First-principles data

vdW-DF-C09 gives LuAlLa2O6 [Pm, monoclinic] an electron effective mass of 0.50 m_e.
mBJ gives ordered In0.25Ga0.75As0.75Sb0.25 [Cm, monoclinic] a computed smallest direct gap of 0.361 eV.
r²SCAN gives Si5C3Ge2 [I-4m2, tetragonal] ((001) in-plane biaxial strain of -3%) a lattice constant a of 3.259 Å, a lattice constant c of 25.36 Å, a density of 3.966 g/cm³, a mean distance to the nearest neighbour of 2.000 Å, a shortest distance from Ge to its first shell of neighbours of 2.304 Å and a longest distance from Ge to its first shell of neighbours of 2.308 Å.
PBE gives Nb3Ta4C7 [R-3m, rhombohedral] ((0001) in-plane biaxial strain of -2%) a strain normal to the (0001) plane of 1.421 %.